Calculations on rhombohedral ordered Mg₀.₇₅Cd₀.₂₅Fe₂ (No. 160) with r2SCAN yield a modulus of elasticity in shear of 46 GPa and a tensile modulus of 120 GPa.

With LDA, we obtain for rhombohedral Y₃Pd₂ (No. 148) a modulus of elasticity in shear of 11 GPa and a tensile modulus of 33 GPa.

With r2SCAN+rVV10, we obtain for trigonal SbTe (No. 164) a modulus of elasticity in shear of 22 GPa and a tensile modulus of 53 GPa.

Calculations on orthorhombic V₃CP (No. 63) with PBEsol yield a modulus of elasticity in shear of 127 GPa and a tensile modulus of 325 GPa.

With r2SCAN, we obtain for rhombohedral CuTaO₃ (No. 167) a modulus of elasticity in shear of 74 GPa and a tensile modulus of 201 GPa.

With r2SCAN, we obtain for orthorhombic LuOs₂Al₁₀ (No. 63) a modulus of elasticity in shear of 79 GPa and a tensile modulus of 198 GPa.

Calculations on cubic Tb₄RhIn (No. 216) with r2SCAN yield a modulus of elasticity in shear of 33 GPa and a tensile modulus of 84 GPa.

With r2SCAN, we obtain for tetragonal Fe₅Al₄ (No. 139) a modulus of elasticity in shear of 62 GPa and a tensile modulus of 161 GPa.

With r2SCAN, we obtain for orthorhombic Sr₂La₂O₅ (No. 64) a modulus of elasticity in shear of 47 GPa and a tensile modulus of 124 GPa.

Calculations on Sr3In2 (I4/mmm) with r2SCAN+rVV10 yield a modulus of elasticity in shear of 16 GPa and a tensile modulus of 38 GPa.

With r2SCAN, we obtain for rhombohedral Ni₄Be₃Si (No. 166) a modulus of elasticity in shear of 62 GPa and a tensile modulus of 169 GPa.

Calculations on hexagonal TbCo₄B (No. 191) with r2SCAN yield a modulus of elasticity in shear of 77 GPa and a tensile modulus of 200 GPa.

Calculations on monoclinic TbCuS₂ (No. 14) with r2SCAN yield a modulus of elasticity in shear of 46 GPa and a tensile modulus of 117 GPa.

With r2SCAN, we obtain for triclinic ZrTi₂O₆ (No. 1) a modulus of elasticity in shear of 68 GPa and a tensile modulus of 180 GPa.

With r2SCAN, we obtain for cubic Gd₂Hf₂O₇ (No. 227) a modulus of elasticity in shear of 101 GPa and a tensile modulus of 257 GPa.

Calculations on Ag2Au3Zn3 (Immm) with PBEsol yield a modulus of elasticity in shear of 28 GPa and a tensile modulus of 78 GPa.

With r2SCAN, we obtain for tetragonal Sr₃Ge₂O₇ (No. 139) a modulus of elasticity in shear of 96 GPa and a tensile modulus of 237 GPa.

With r2SCAN, we obtain for monoclinic La₅S₇ (No. 12) a modulus of elasticity in shear of 30 GPa and a tensile modulus of 79 GPa.

Calculations on orthorhombic Y₃Au₄Zn₂ (No. 38) with r2SCAN yield a modulus of elasticity in shear of 30 GPa and a tensile modulus of 82 GPa.

Calculations on orthorhombic Na₃Ag (No. 59) with r2SCAN yield a modulus of elasticity in shear of 5 GPa and a tensile modulus of 14 GPa.

With r2SCAN+U+rVV10, we obtain for orthorhombic FeOCl (No. 59) a modulus of elasticity in shear of 28 GPa and a tensile modulus of 70 GPa.

With r2SCAN, we obtain for tetragonal ordered Mg₁.₅Hg₀.₅Au (No. 123) a modulus of elasticity in shear of 31 GPa and a tensile modulus of 81 GPa.

Calculations on orthorhombic Zr₄GeN₂ (No. 63) with r2SCAN yield a modulus of elasticity in shear of 96 GPa and a tensile modulus of 245 GPa.

With PBEsol, we obtain for hexagonal NdIr₃B₂ (No. 191) a modulus of elasticity in shear of 95 GPa and a tensile modulus of 254 GPa.